Simulation summary

Compound & Theory & Remark & Point-defect segregation energy from bulk NiSi₂ (negative if exothermic) [eV] \\
\hline
diffusion of the pair of substitutional Al and a vacancy on Si sites along the Σ11 (113)[1-10] symmetric tilt grain boundary in fluorite NiSi2 & RPBE & not checked against measurements & -0.75 \\